DFT results

We ran HSE03 on the barium gold copper germanide BaAuCuGe₂ in No. 119 and found that its DOS within ~0.2 eV of E_F is 0.329 states/eV per atom.
When YBaCuFeO₅ in No. 99 is calculated with PBEsol (remark: not the ground state), the DOS within ~0.2 eV of E_F is 0.237 states/eV per atom, the near-E_F spin polarization is -9.53 % and the largest local spin magnetic moment μ_spin is 3.226 μ_B.
We ran vdW-DF on TiTaMo₆ intermetallic in No. 38 and found that its DOS within ~0.2 eV of E_F is 0.538 states/eV per atom.
We ran LDA on MoCr7 in I4/mmm (+2% biaxial strain in the (001) plane) and found that its DOS within ~0.2 eV of E_F is 0.803 states/eV per atom.
We ran r²SCAN on BaPt3 in R-3m (-3% uniaxial strain along [11-20]) and found that its DOS within ~0.2 eV of E_F is 0.529 states/eV per atom, its average band velocity magnitude at E_F is 5.880 10⁵ m/s, its strain energy E_s is 15.70 meV atom⁻¹ and its tension-positive uniaxial stress is -6.939 GPa.
We ran rSCAN on Ta₇Pt intermetallic in No. 139 (-0.5% uniaxial strain along [100]) and found that its DOS within ~0.2 eV of E_F is 0.677 states/eV per atom.
When SnHgSeTe in No. 26 is calculated with r²SCAN+rVV10, the DOS within ~0.2 eV of E_F is 0.236 states/eV per atom, the modulus of rigidity (Hill average) is 15.45 GPa, the Young's modulus (Voigt–Reuss–Hill average) is 39.98 GPa and the ν_H is 0.294.
We ran r²SCAN on Sr₂IrRuFe₂Si₄ in No. 21 and found that its DOS within ~0.2 eV of E_F is 0.443 states/eV per atom and its near-E_F spin polarization is -27.18 %.